Calculations on interstitial F next to interstitial O in diamond cubic Si (Fd-3m) (charge 0, spin 1/2, about Cs symmetry, nucleus: Si with 4 Si at 2.33 to 2.36 Å, 5.45 Å from the atom with the most spin) with r²SCAN on HSE06 geometries (remark: this charge is never the stable one) yield a ∫(ρ↑ − ρ↓) dV over the atom's Voronoi cell of 0.009 electrons.